{"formula": "ZnNi5Fe2", "sg": "No. 139", "xc": "LDA", "density of states within about 0.2 eV of the Fermi level [states/eV per atom]": 0.974, "spin polarisation near the Fermi level [%]": -35.87, "largest spin moment on one atom [μB]": 2.361}
{"formula": "PtCaO3", "sg": "No. 63", "case": "strained +2.25% in shear between [100] and [010]", "xc": "LDA", "theoretical band gap [eV]": 1.0}
{"formula": "Al3Ga5N5As3", "sg": "No. 6", "xc": "HSE06", "density of states within about 0.4 eV of the Fermi level [states/eV per atom]": 0.153}
{"formula": "Rb2CdPbTe4", "sg": "I-42m", "xc": "PBEsol", "remark": "without LO-TO splitting", "top optical phonon [cm-1]": 157}
{"formula": "La4GeZrO10", "sg": "No. 38", "case": "in the La4HfZrO10 lattice", "xc": "PBEsol", "onset of strong absorption (10 per μm) [eV]": 4.402, "reflectance at 589 nm [%]": 13.74, "refractive index at 589 nm": 2.178, "extinction coefficient at 589 nm": 0.000, "refractive index at 193 nm": 2.142, "extinction coefficient at 193 nm": 1.108}
{"formula": "Ag5ScAs", "sg": "No. 123", "case": "(001) in-plane biaxial strain of -1%", "xc": "PBEsol", "density of states within about 0.2 eV of the Fermi level [states/eV per atom]": 0.548, "energy relative to the unstrained cell [meV/atom]": 0.863, "mean in-plane stress, positive in tension [GPa]": -0.635}
{"formula": "GaNiMg2O6", "sg": "No. 146", "case": "in the Mg2PtGaO6 lattice", "xc": "SCAN", "net moment [μB/atom]": 0.1}
{"formula": "Pd2GdSi2", "sg": "No. 139", "xc": "PBEsol", "density of states within about 0.2 eV of the Fermi level [states/eV per atom]": 0.561, "spin polarisation near the Fermi level [%]": -13.28, "largest spin moment on one atom [μB]": 7.002}
{"formula": "C2N2S2Se", "sg": "No. 62", "xc": "r2SCAN+D3(BJ)", "longest distance from N to its first shell of neighbours [Å]": 1.163}
{"formula": "bcc Fe", "sg": "Im-3m", "case": "-1.6% uniaxial strain along [111]", "xc": "MVS", "density of states within about 0.2 eV of the Fermi level [states/eV per atom]": 0.618, "mean Fermi velocity [10⁵ m/s]": 5.043, "spin polarisation near the Fermi level [%]": -62.89, "largest spin moment on one atom [μB]": 2.665, "measured": "unstrained Fe (α, Im-3m): ordered moment = 2.175 μB (for Fe, 300 K, spin moment)"}
{"formula": "TiF3Cl", "sg": "No. 221", "xc": "PBEsol", "largest spin moment on one atom [μB]": 0.475}
{"formula": "In2Sc5N7", "sg": "No. 12", "case": "C2/m-type order, 38% pairs of dissimilar atoms", "xc": "PBEsol", "volume [Å³/atom]": 12}